First-principles data

AlNa3As2 (space group Ibam, No. 72)
functional: a thermal average over PBEsol's bands (fitted to HSE06's)
conduction-band conductivity mass m*_σ based on HSE06 band energies: 0.177 m0

Cr2Dy2C3 (space group C2/m, No. 12)
functional: r2SCAN
remark: 4f moments left out
site magnetic moment (max.): 0.76 Bohr magnetons
μ_0M: 0.00 T
magnitude of the spin polarization at the Fermi level: 0.00 %
energetic preference for ferromagnetism over the lowest-lying alternative ordering: -8 meV per magnetic atom

SrPt2As2 (space group P21/c), (21-2) surface
functional: r2SCAN+rVV10
vacuum work function: 4.03 eV

ZnCuBa2 (space group P63/mmc, No. 194)
functional: r2SCAN
ρ_ph(300 K) along the most conductive axis: 45.60 micro-ohm cm

GeSiSe3 (space group C2/m), (100) surface
functional: r2SCAN+rVV10
surface energy σ: 0.26 J/m2

BaPdGa (space group Pnma), (201) surface
functional: r2SCAN
surface energy σ: 0.59 J/m2

CuNi2Ca2 (space group Immm, No. 71)
functional: r2SCAN+rVV10
E_f: -0.09 eV/atom

SrSc2O2 (space group I4/mmm)
functional: PBEsol
shear modulus: 24 GPa
modulus of elasticity in tension: 61 GPa